Compound; Symmetry; System; Method; Remark; Result
a-SiO2 (4.1 OH/nm²); -; "reaction C7H18NO2Si* + H* → C3H9N + C4H10O2Si* at a full inhibitor layer of (3-aminopropyl)triethoxysilane (bound by APTES + H* → SiC7H18NO2* + C2H6O; 1.4 per nm²), 1.45 nm² cell"; transition-state theory on r²SCAN+rVV10; "this method missed its lab check on layers' densities and losses; a higher saddle may lie on the way; one patch of a glass that a learned potential made; the saddle covers only part of the step; the slab has a lower form"; "log₁₀ of the net reaction rate per surface site (s⁻¹) at 150 °C, side reactions ignored -15.1; log₁₀ of the net reaction rate per surface site (s⁻¹) at 250 °C, side reactions ignored -9.5; log₁₀ of the net reaction rate per surface site (s⁻¹) at 350 °C, side reactions ignored -5.7; log₁₀ of the net reaction rate per surface site (s⁻¹) at 450 °C, side reactions ignored -3.0"
GaInZnO4; R3m, #160; Ta_In, ordered model, charge +2; HSE06 (partly with r²SCAN force constants) + T-matrix; "not checked against measurements; the defect's scattering is probably a little low; a weak resonance can come from the cell's size; the real, disordered material conducts heat much less well"; frequency of resonant phonon scattering 1.9 THz